Calculated properties

We ran r2SCAN with HSE06 band edges on B on P's site in GaAl3P4 (P-43m) (an ordered alloy, in the growth that favours it most, with chemical potentials relative to the elements of -0.2 eV for B and -1.05 eV for P) (remark: the defect may not keep this charge in a larger cell; not checked against measurements) and found that its formation energy at the VBM for charge state +3 is 3.75 eV and its formation energy at the VBM for charge state +2 is 3.67 eV.

We ran r2SCAN+rVV10 on the band of the Mo-O stretch of O bonded to Al and Mo (one mode per cell) at the reacting site after the step MoO2Cl2 → MoOCl2* + O* on bare (111)-oriented Al (1.1 nm² surface cell) (remark: such values missed their lab check in r2SCAN+rVV10; the product may have lower forms) and found that its harmonic vibrational frequency is 700 cm^-1.

When the reaction O-SiHCl2* + OH → O-SiCl2* + H2O (hydrogen abstraction by a radical; following O-H* + SiHCl3 → O-SiHCl2* + HCl; the grafted Si is bonded to one O of the surface) on α-cristobalite SiO2(101) with 4.9 single silanols per nm² (1.63 nm² cell) is calculated with HSE06-D3(BJ)//r2SCAN+rVV10 with a ωB97M-V cluster correction (remark: not checked against measurements; a higher saddle may lie on the way; depends by tenths of an eV on whether the radical is hydrogen-bonded; depends on whether the radical takes a hydrogen bond; the saddle covers only a later part of the step), the activation barrier from the start of the path is 1.32 eV and the E(TS) − E(separated reactants) is -0.24 eV.

When the recoil ejection of F from the surface of Si(110), with one H on each top Si atom, then modified (H replaced by F: 9.6 per nm²) (kick along the outward normal to the F atom, which has 1 F-Si bond to the surface and lies 0.05 Å below the highest atom, 1.25 nm² cell at 0 K, one trajectory after a recoil of 7.238 eV) is calculated with r2SCAN molecular dynamics, the displacement of F along the outward surface normal after 6.52 fs is 0.54 Å, the displacement of F along the outward surface normal after 14.16 fs is 1.06 Å, the displacement of F along the outward surface normal after 23.58 fs is 1.58 Å, the displacement of F along the outward surface normal after 35.4 fs is 2.07 Å, the displacement of F along the outward surface normal after 49.9 fs is 2.54 Å and the displacement of F along the outward surface normal after 70.04 fs is 3.06 Å.

When the reaction Ni(CO)* → Ni* + CO* on Si-terminated NiSi2(111) precovered with 15.6 Ni per nm² (supercell area of 1.15 nm²) is calculated with rev-vdW-DF2 (remark: this method missed its lab check on clean surfaces' barriers; the clean surface's value is doubtful), the change in transition-state energy from the clean surface, with both energies relative to the gas is 0.08 eV.

When AlN(10$\bar{1}$0) with one NH$_{2}$ on each top Al and one H on each top N, after 1.1 NH$_{2}$ per nm² are replaced by Br (0.93 nm² supercell) is calculated with RPBE//r2SCAN+rVV10, the ΔV$_{vac}$ relative to the unmodified surface, referenced to the bulk-like potential in the slab interior is 0.48 eV.

We ran binary-encounter-Bethe (BEB) theory on Hartree-Fock orbitals with an ωB97M-V threshold on gaseous SbMe2(NHtBu) (name: (tert-butylamido)dimethylantimony) (remark: not checked against measurements) and found that its total ionization cross section at an incident electron energy of 10 eV is 0.641 Å², its total ionization cross section at an incident electron energy of 12 eV is 1.56 Å², its total ionization cross section at an incident electron energy of 15 eV is 3.62 Å², its total ionization cross section at an incident electron energy of 20 eV is 8.86 Å², its total ionization cross section at an incident electron energy of 30 eV is 16.4 Å² and its total ionization cross section at an incident electron energy of 50 eV is 22.4 Å².

We ran LC-ωPBE-D3(BJ)/SMD//B3LYP-D4 on the aqueous cleavage of the Ti-N bond of Ti(NH2)3-NHTi(NH2)3 (a cluster model of a nitrogen-rich nitride of Ti) by HO2⁻ (keeping its O-O bond) (pathway with the entering group first bound to the metal, at 1 M etchant with 3 more explicit waters) (remark: this method missed its lab check; includes the metal's uptake of water; the metal may hold too few waters; forms with a further bridge, which can be much lower, were left out) and found that its ΔG of the reactant complex vs. separated reactants (25 °C) is -317.2 kJ/mol, its ΔG at 25 °C from the separated reactants to the first transition state (Ti–O bond formation with hydrogen transfer) is -317.7 kJ/mol, its ΔG(INT1) at 25 °C relative to separated reactants (scissile bond intact, incoming non-water ligand coordinated to the metal) is -326.2 kJ/mol, its Gibbs energy of the 2nd intermediate with respect to the infinitely separated reactants at 25 °C (bond retained, new group other than water coordinated to the metal) is -357.7 kJ/mol, its TS3 free energy referenced to the free reactants (H transfer, 25 °C) is -357.2 kJ/mol and its third-intermediate free energy relative to infinitely separated reactants (non-water ligand added to the metal, bond still intact, T = 25 °C) is -373.8 kJ/mol.

When the reaction Si-O + HCl → Si-Cl + H-O of one molecule with one Si-O bond in Si$_{4}$O$_{5}$N$_{2}$ (amorphous) (one site picked for a low-lying TS, d(Si–O) = 1.63 Å, ∠Si–O–Si = 131°, attacked Si bound to 3 O + 1 N, leaving O to 2 Si) is calculated with r2SCAN on r2SCAN+rVV10 geometries (remark: not checked against measurements; a learned potential made the glass), the initial-state energy (molecule next to the bond) referenced to the free gas and the bare glass is -0.15 eV.

We ran HISS + transition-state theory with a kT/h prefactor on a Si dangling bond (backed by two C and one N) near the interface of nitrided SiO2 on 4H-SiC(11-20) (0.6 Å into the 4H-SiC from interface 1, total charge 0, reaction: Si-H + NH3 → Si-NH2 + H2) (remark: one path at one site in one model; the bonds that change differ from those named; not checked against measurements) and found that its log10 of the ZPE-corrected forward rate constant in s⁻¹ at 125 °C is 1.3, its log10 of the ZPE-corrected forward rate constant in s⁻¹ at 400 °C is 6.3, its log10 k$_{r}$ (s⁻¹, ZPE-corrected, T = 125 °C) is -9.3 and its log10 k$_{r}$ (s⁻¹, ZPE-corrected, T = 400 °C) is 0.0.

We ran DFT-r2SCAN on an In atom (bonded to 5 O at 2.00 to 2.29 Å) in amorphous In-Zn oxide (In:Zn = 5:1) (defect-free, quenched sample 5) (remark: such values missed their lab check, which had only other elements; a learned potential made the glass) and found that its ¹¹⁵In quadrupolar coupling constant C_Q is -312 MHz and its EFG asymmetry parameter η is 0.67.

We ran DFT-PBEsol on Sn diffusion along the Σ7 (21-30)[0001] symmetric tilt grain boundary in hcp Ru (remark: the same calculation in r2SCAN missed its lab check) and found that its solute segregation energy from the preferred site in bulk ruthenium (negative for binding) is -1.64 eV.